Calculated properties

Task: estimate the r2SCAN+rVV10 result for polar orthorhombic (Pca21) Hf0.5Zr0.5O2 with Al on 6.25% of the cation sites and Ta on 6.25% of the cation sites ((001) film at 0% biaxial strain, one quasi-random Hf14Zr14Al2Ta2O64 cell, uniform polarization reversal with the polar and spacer layers swapping roles).
Answer: volume per cation at the transition state 33.38 Å³ and calculated electronic band gap (at the transition state) 4.3 eV

Task: estimate the r2SCAN+rVV10 result for Hf$_{0.5}$Zr$_{0.5}$O$_{2}$ (polar orthorhombic Pca2₁) doped with Sr on 3.12% of the cation sublattice and charge-balanced by vacancies on 1.56% of O sites ((111)-oriented film at -1% biaxial strain, single Zr$_{16}$Hf$_{15}$SrO$_{63}$ special quasirandom structure, lowest unconstrained polarization-switching path found for 32 formula units).
Answer: volume per cation at the transition state 33.69 Å³ and calculated electronic band gap (at the transition state) 4.1 eV

Task: estimate the r2SCAN+rVV10 result for polar orthorhombic (Pca21) Hf0.5Zr0.5O2 ((011) film at -2% biaxial strain, one quasi-random Hf16Zr16O64 cell, uniform polarization reversal with the polar and spacer layers swapping roles).
Answer: volume per cation at the transition state 32.96 Å³ and calculated electronic band gap (at the transition state) 4.8 eV

Task: estimate the r2SCAN+rVV10 result for polar orthorhombic (Pca21) Hf0.5Zr0.5O2 with Sc on 6.25% of the cation sites and Cl on 3.12% of the anion sites (stress-free, one quasi-random Hf15Zr15Sc2O62Cl2 cell).
Answer: V per cation 33.99 Å³ and mean polar displacement of the anions from their fluorite sites 0.299 Å

Task: estimate the r2SCAN+rVV10 result for polar orthorhombic (Pca21) Hf0.25Zr0.75O2 with Ti on 3.12% of the cation sites (stress-free, one quasi-random Zr24Hf7TiO64 cell, uniform polarization reversal through the tetragonal structure).
Answer: volume per cation at the transition state 33.69 Å³ and calculated electronic band gap (at the transition state) 3.7 eV

Q: What does r2SCAN+rVV10 give for HfO$_{2}$ (polar orthorhombic Pca2₁) doped with La on 6.25% of the cation sublattice and charge-balanced by vacancies on 1.56% of O sites ((001)-oriented film at 0% biaxial strain, single Hf$_{30}$La$_{2}$O$_{63}$ special quasirandom structure, lowest unconstrained polarization-switching path found for 32 formula units)?
A: The volume per cation at the transition state is 34.17 Å³ and the calculated electronic band gap (at the transition state) is 3.7 eV.

Task: estimate the r2SCAN+rVV10 result for Sn-substituted Pca2₁ HfO$_{2}$, 6.25% of cation sites (in-plane lattice fixed to the polar phase's (001) plane at 0% biaxial strain, most stable orientation of this phase, one Hf$_{30}$Sn$_{2}$O$_{64}$ special quasirandom structure).
Answer: V per cation 33.12 Å³ and average in-plane stress (positive = tensile, negative = compressive) 0.0 GPa

Q: What does r2SCAN+rVV10 give for Hf$_{0.5}$Zr$_{0.5}$O$_{2}$ (polar orthorhombic Pca2₁) doped with Mg on 6.25% of the cation sublattice and charge-balanced by vacancies on 3.12% of O sites (film orientation (001), biaxial strain +2%, one Hf$_{15}$Zr$_{15}$Mg$_{2}$O$_{62}$ SQS, switching path: uniform, via tetragonal) (remark: the tetragonal structure is distorted)?
A: The volume per cation at the transition state is 34.46 Å³ and the calculated electronic band gap (at the transition state) is 4.5 eV.

Task: estimate the r2SCAN+rVV10 result for Ca-doped antipolar orthorhombic Pbca HfO$_{2}$ with 6.25% Ca on the cation sites and 3.12% charge-compensating O vacancies on the O sites (in-plane lattice fixed to the polar phase's (001) plane at -2% biaxial strain, most stable orientation of this phase, one Hf$_{30}$Ca$_{2}$O$_{62}$ special quasirandom structure).
Answer: V per cation 33.18 Å³ and average in-plane stress (positive = tensile, negative = compressive) -0.4 GPa

Task: estimate the r2SCAN+rVV10 result for polar orthorhombic (Pca21) ZrO2 with Sr on 6.25% of the cation sites and Nb on 12.5% of the cation sites (stress-free, one quasi-random Zr26Nb4Sr2O64 cell).
Answer: V per cation 34.31 Å³ and mean polar displacement of the anions from their fluorite sites 0.255 Å

Task: estimate the r2SCAN+rVV10 result for polar orthorhombic (Pca21) Hf0.5Zr0.5O2 with Ba on 3.12% of the cation sites and compensating vacancies on 1.56% of the O sites ((001) film at +1% biaxial strain, one quasi-random Zr16Hf15BaO63 cell, uniform polarization reversal through the tetragonal structure) (remark: the tetragonal structure is distorted).
Answer: volume per cation at the transition state 34.46 Å³ and calculated electronic band gap (at the transition state) 4.3 eV

Task: estimate the r2SCAN+rVV10 result for polar orthorhombic (Pca21) Hf0.5Zr0.5O2 with Ce on 12.5% of the cation sites ((111) film at 0% biaxial strain, one quasi-random Hf14Zr14Ce4O64 cell, uniform polarization reversal with the polar and spacer layers swapping roles).
Answer: volume per cation at the transition state 34.50 Å³ and calculated electronic band gap (at the transition state) 2.5 eV

Task: estimate the r2SCAN+rVV10 result for wurtzite BeO with 8.33% Mg on the cation sublattice (unstressed, one Be$_{44}$Mg$_{4}$O$_{48}$ SQS, +P to −P along the lowest unconstrained path located, 48 f.u. switched).
Answer: volume per cation at the transition state 14.63 Å³, c/a ratio in the transition-state geometry 1.635 and calculated electronic band gap (at the transition state) 7.3 eV

Q: What does r2SCAN+rVV10 give for Pca2₁ Hf$_{0.5}$Zr$_{0.5}$O$_{2}$ with Sc on 6.25% and P on 6.25% of the cation sites (σ = 0, single SQS configuration, Hf$_{14}$Zr$_{14}$Sc$_{2}$P$_{2}$O$_{64}$)?
A: The V per cation is 33.34 Å³ and the mean polar displacement of the anions from their fluorite sites is 0.245 Å.

Q: What does r2SCAN+rVV10 give for beryllium- and germanium-codoped wurtzite GaN, with 4.17% and 4.17% of cation sites occupied, respectively (σ = 0, Ga$_{44}$Be$_{2}$Ge$_{2}$N$_{48}$ SQS (one configuration), homogeneous P reversal, wurtzite → h-BN-like → inverted wurtzite)?
A: The volume per cation at the transition state is 21.99 Å³, the c/a ratio in the transition-state geometry is 1.446 and the calculated electronic band gap (at the transition state) is 1.9 eV.

Task: estimate the r2SCAN+rVV10 result for AlN with dual cation substitution by Ga (4.17%) and Y (4.17%) in the layered-hexagonal (h-BN-type) phase, layers held planar (σ = 0, single SQS configuration, Al$_{44}$Ga$_{2}$Y$_{2}$N$_{48}$).
Answer: V per cation 20.10 Å³ and c/a 1.266